DFT results

## C7H6BFO2 [P-1, no. 2]
r2SCAN+rVV10 results
slope of Eg versus pressure: -188 meV/GPa
calculated hydrostatic deformation potential of the gap (dE_g/dlnV): 2.20 eV
calculated change in the smallest direct energy gap per unit volumetric strain: 0.71 eV
bulk modulus B: 11.7 GPa